According to DFT (PBEsol), Mn3Co3Ge2P [#189] has a ρel-ph (T = 300 K, lowest-resistivity direction) of 37.67 μΩ·cm, a mean current spin polarization ⟨P⟩ (e-ph scattering only) of 75 %, a magnitude of the mean phonon-limited current spin polarization of 75 % and a max. current spin polarization P_max over all directions (e–ph scattering only) of 89 %.
According to r2SCAN meta-GGA, RhSn3 [Cmce] has a ρel-ph (T = 300 K, lowest-resistivity direction) of 22.42 μΩ·cm, a ρ_max/ρ_min over crystal directions of 3.50, a phonon-limited resistivity at 77 K from the Ziman formula (r2SCAN) of 6.02 μΩ·cm, a temperature coefficient of the phonon-limited resistivity at 300 K in r2SCAN of 0.346 % per K, a Drude momentum relaxation time at T = 300 K calculated with r²SCAN of 11.2 fs and a Drude plasma frequency calculated with r2SCAN of 3.82 eV.
According to r2SCAN meta-GGA, Rb2Au3 [#71] has a ρel-ph (T = 300 K, lowest-resistivity direction) of 11.07 μΩ·cm, a ρ_max/ρ_min over crystal directions of 6.54, a phonon-limited resistivity at 77 K from the Ziman formula (r2SCAN) of 4.25 μΩ·cm, a temperature coefficient of the phonon-limited resistivity at 300 K in r2SCAN of 0.338 % per K, a Drude momentum relaxation time at T = 300 K calculated with r²SCAN of 16.6 fs and a Drude plasma frequency calculated with r2SCAN of 4.02 eV.
According to DFT (PBEsol), WMn3B4 [#36] has a ρel-ph (T = 300 K, lowest-resistivity direction) of 43.40 μΩ·cm, a mean current spin polarization ⟨P⟩ (e-ph scattering only) of -55 %, a magnitude of the mean phonon-limited current spin polarization of 55 % and a max. current spin polarization P_max over all directions (e–ph scattering only) of 77 %.